First-principles data

Task: estimate the DFT (r2SCAN) result for Hf2Pd2In (P4/mbm).
Answer: magnetic moment per atom 0.00 μ_B/atom